MoNbVSi6 (molybdenum niobium vanadium silicide) (P2) | GGA-PBE (remark: doubtful: the k-mesh, or the interpolation on it, may be too coarse) | density of states within about 0.2 eV of the Fermi level 0.404 states/eV per atom